Calculated properties

## a single Hf adatom at a close-packed step of Pt(100)
transition-state theory on RPBE with r2SCAN+rVV10's prefactor results
remark: the same calculation in r2SCAN+rVV10 missed its lab check on barriers; the adatom is metastable, as it's lower once it enters or rearranges the surface; the prefactor is assumed, and may be tenfold off
exchange-mediated step-descent rate per path, 25 °C: 880000 s⁻¹
exchange-mediated step-descent rate per path, 100 °C: 1.7e+07 s⁻¹
exchange-mediated step-descent rate per path, 250 °C: 5.2e+08 s⁻¹
exchange-mediated step-descent rate per path, 400 °C: 3.4e+09 s⁻¹

## reaction Si2H6* → 2 SiH3* on Ni/Si-terminated NiSi(111) precovered with 1.9 (EtCp) per nm², lateral cell area: 1.54 nm²
harmonic transition-state theory on rev-vdW-DF2 results
remark: this method missed its lab check on clean surfaces' barriers; the barrier may be far too high, as the top wasn't joined to the reactant; any barrier to entering the layer is left out; no saddle, as the path falls straight to the products
log₁₀ of the reaction probability per gas-surface collision at 300 °C, without blocking by the layer: -4.3

## nitrogen substituting for oxygen in amorphous indium gallium zinc oxide (In:Ga:Zn = 1:1:4), O site with Ga–O = 1.83 Å, Zn–O = 1.98 Å and In–O = 2.05 Å before defect formation
HSE06 (relaxed in HSE06) results
remark: a learned potential made the glass; not checked against measurements, and a related check on crystals missed; one site in one model; includes a lasting rearrangement of the glass
E$_{CBM}$ - E(+/0): 0.17 eV
E(+/-) - E$_{VBM}$: 1.99 eV
E(+/0) - E$_{VBM}$: 2.15 eV

## wurtzite AlN in P6$_{3}$mc, #186, Sr substituting for Al (Sr$_\text{Al}$), charge +1, spin 1, about Cs symmetry, nucleus: N with 4 Al at 1.85 to 1.90 Å, 2.78 Å from the atom with the most spin, mean of 2 alike
DD-PBE0 on HSE06 geometries results
remark: the sign means little, as η is near 1
¹⁴N NQCC: 0.11 MHz

## the reaction SiH3Cl* → SiH3* + Cl* on Si-terminated C54-TiSi2(111) precovered with 15.4 F per nm², 1.36 nm² cell
RPBE//rev-vdW-DF2 results
remark: the surface itself rearranges; the layer rearranges into a lower form than its reference; the layer has a lower arrangement that the search missed; the barrier may be too high, as the path starts above the reactants' lowest state; counts from the reactant's rearranged layer; the top may be too high, as its layer is in a higher form than the reactant's; may include a further rebuilding of the surface
activation energy (E$_{a}$) relative to the adsorbed reactant state: 2.94 eV

## AlAs (F-43m) with a substitutional germanium concentration of 1.4×10²¹ cm⁻³ (6.25% of the arsenic sublattice), neutral dopants in a periodic supercell, undoped r2SCAN lattice parameters, without SOC
LAK on r2SCAN geometries results
remark: not checked against measurements
Fermi level position below the VBM in a rigid-band model of the undoped host with the same number of holes: 0.231 eV
density of states at E$_{F}$ with the host bands unperturbed and E$_{F}$ shifted to give the same hole concentration: 8.9e+21 per eV per cm³

## diamond(111), with one H on each top C atom, after adsorbing 9.1 O per nm², removal of one surface atom as C(g), A = 0.88 nm² per surface cell
rev-vdW-DF2//r2SCAN+rVV10 results
remark: not checked against measurements; an upper bound
energy of removal at the most favourable site found, using surface ligands where any are needed: 12.02 eV

## wurtzite GaN with 25% Zn and 25% Sn on the cation sublattice, unstressed, one Ga$_{24}$Zn$_{12}$Sn$_{12}$N$_{48}$ SQS, +P to −P along the lowest unconstrained path located, 48 f.u. switched
LDA results
remark: not checked against measurements
ΔE$_{sw}$ (switching barrier): 105.9 meV per formula unit

## monoclinic ZrO$_{2}$, Si-La pair (Si$_\text{Zr}$–La$_\text{Zr}$), charge 0, spin 1/2, about C1 symmetry, nucleus: O with 1 O at 2.13 Å and 3 Zr at 2.19 to 2.27 Å, with the most spin
DD-PBE0 on HSE06 geometries results
remark: a lower, rearranged state exists
isotropic hyperfine interaction with the oxygen-17 nucleus: -59.5 MHz
A$_{dip}$(¹⁷O) (A∥ = A$_{iso}$ + 2A_dip): -109 MHz
¹⁷O nuclear quadrupole coupling e²Qq/h: -11.2 MHz
∫(ρ↑ − ρ↓) dV over the atom's Voronoi cell: 0.695 electrons

## the reaction Hf(N(CH3)2)3(Cp)* → Hf(cyclo[CCHCHCHCH])(N(CH3)2)3* + H* on Si-terminated HfSi(210) (axes b < c < a)
harmonic transition-state theory on RPBE//rev-vdW-DF2 results
remark: an adsorbate's ring lies on the surface, and has nearly left its metal
log10(k$_{rev}$/s⁻¹) at 300 °C, per site at unit coverages: 0.6

## β-phase ZrF$_{4}$(-111), ligand transfer F* + Hhfac → hfac* + HF, which hands hfac to a top Zr atom (originally bonded to 6 F), A = 1.80 nm² per surface cell
rev-vdW-DF2//r2SCAN+rVV10 results
remark: r2SCAN+rVV10 missed its lab check on barriers; the barrier may be largely the molecule's release from another site
energy barrier from the adsorbed state: 0.89 eV
transition-state energy relative to the separated reactants: 0.13 eV
reverse barrier from the adsorbed products: 0.10 eV
overall energy barrier, desorption included (largest energy rise from any state to any later state): 0.89 eV

## Al$_{2}$MgO$_{4}$ spinel in Fd-3m, #227, Gd substituting for Mg (Gd$_\text{Mg}$)
DD-RSH-CAM results
remark: a lower state may be missing; the carriers may be the host's own; a further charge may be stable; this method missed its lab check
highest stable defect charge state: 1 e